First-principles data

AgIn(CO$_3$)$_2$ (R-3, No. 148) / hybrid DFT (HSE06) / E$_{form}$ -1.31 eV/atom
Tl$_4$Al$_2$SiTe$_2$S$_5$ (P-1, No. 2) / DFT (r2SCAN) / E$_{form}$ -0.76 eV/atom
Ni3Pt7B (Cmcm) / DFT (r2SCAN) / E$_{form}$ -0.10 eV/atom
Mg2AlSbO6 (R-3) / DFT (r2SCAN) / E$_{form}$ -2.54 eV/atom
Mn$_2$Co$_2$CuSb$_2$ (P-4m2, No. 115) / DFT (r2SCAN) / E$_{form}$ -0.09 eV/atom
Ti$_3$N$_2$ (Pbcn, No. 60) / DFT (r2SCAN) / E$_{form}$ -1.36 eV/atom
TaWSe$_4$ (P-3m1, No. 164) / r²SCAN+D4 / E$_{form}$ -0.74 eV/atom
KLa$_4$SiTe$_4$ (R-3m, No. 166) / DFT (r2SCAN) / E$_{form}$ -1.62 eV/atom